Ni on Mo(110) in pseudomorphic registry, 1 ML | r2SCAN+rVV10 | work function (WF): 4.37 eV | nearest-neighbour distance between first-layer atoms and substrate Mo atoms: 2.42 Å | Bader charge per atom in the first layer: -0.27 e | size of the outermost atomic layer's Hirshfeld spin moment, per atom: 0.00 μ_B | top-layer d-band center, εd − EF: -1.45 eV
NbP in I41md, free-standing 1.25 nm diameter [110] nanowire, 36 atoms per repeat, as Nb18P18 | RPBE on rescaled r2SCAN geometries (remark: this method missed its lab check on elements' work functions; partly reconstructed from the ideal cut) | WF: 4.03 eV
NO adlayer on the Al-terminated θ-CuAl2(001) surface, 1.46 nm² of surface per periodic cell | rev-vdW-DF2 (remark: lies above a mixture of thinner and denser layers in rev-vdW-DF2) | work function at an adsorbate density of 2.7 nm⁻²: 5.39 eV | mean Bader partial charge summed over each adsorbate, at 2.7 adsorbates per square nanometer: -2.29 e
initially bare Cu(111), after adsorbing 1.5 I per nm², 0.66 nm² cell | rev-vdW-DF2//r2SCAN+rVV10 (remark: r2SCAN+rVV10 missed its lab check on level shifts) | work function (WF): 4.86 eV | modification-induced work function change, ΔΦ: -0.20 eV
Al(CH3)(ads) on CoAl(110), mixed Al–Co termination, 0.91 nm² of surface per periodic cell | rev-vdW-DF2 (remark: a forced packing, past saturation) | work function at an adsorbate density of 9.9 nm⁻²: 4.12 eV
TiSi2 in Fddd, orthorhombic, freestanding nanowire (growth direction [010], diameter 0.44 nm), a < b < c setting, 9 atoms per wire unit cell, composition Ti3Si6 | PBEsol on rescaled r2SCAN geometries (remark: this method missed its lab check on elements' work functions; partly reconstructed from the ideal cut; counted from a Fermi level inside its gap) | WF: 4.33 eV
Mg on Zr(0001) in pseudomorphic registry, 1 ML | r2SCAN+rVV10 (remark: the slab's magnetism may be an artefact) | work function (WF): 4.17 eV | nearest-neighbour distance between first-layer atoms and substrate Zr atoms: 3.23 Å | size of the outermost atomic layer's Hirshfeld spin moment, per atom: 0.00 μ_B
an adlayer of NH2 on Sc/Si-terminated ScSi(010) (axes c < a < b), 1.16 nm² cell | rev-vdW-DF2 | work function at an adsorbate density of 0.9 nm⁻²: 2.91 eV | mean Bader partial charge summed over each adsorbate, at 0.9 adsorbates per square nanometer: -0.71 e | work function at an adsorbate density of 3.4 nm⁻²: 2.85 eV | mean Bader partial charge summed over each adsorbate, at 3.4 adsorbates per square nanometer: -0.70 e | work function at an adsorbate density of 5.2 nm⁻²: 2.90 eV | mean Bader partial charge summed over each adsorbate, at 5.2 adsorbates per square nanometer: -0.70 e
surface-bound (CH3)3CN on the Si-terminated (112) plane of tetragonal-phase WSi2, 1.66 nm² of surface per periodic cell | rev-vdW-DF2 (remark: lies above a mixture of thinner and denser layers in rev-vdW-DF2) | work function at an adsorbate density of 3.0 nm⁻²: 3.27 eV | mean Bader partial charge summed over each adsorbate, at 3.0 adsorbates per square nanometer: -1.42 e
initially bare TiN(100) after replacing 1.4 N per nm² with O, simulation cell with a 0.71 nm² cross-section parallel to the surface | rev-vdW-DF2//r2SCAN+rVV10 | work function (WF): 3.11 eV | modification-induced work function change, ΔΦ: -0.07 eV
Al3Ti in I4/mmm, tetragonal, freestanding nanowire (growth direction [100], diameter 0.65 nm), D022 structure, 8 atoms per repeat, as Al6Ti2 | PBEsol on rescaled r2SCAN geometries (remark: this method missed its lab check on elements' work functions) | WF: 4.04 eV
Co adatoms on Co(0001), 0.85 nm² of surface per periodic cell | rev-vdW-DF2 | work function at an adsorbate density of 1.2 nm⁻²: 4.76 eV | mean Bader partial charge summed over each adsorbate, at 1.2 adsorbates per square nanometer: 0.07 e | work function at an adsorbate density of 18.8 nm⁻²: 5.21 eV | mean Bader partial charge summed over each adsorbate, at 18.8 adsorbates per square nanometer: -0.02 e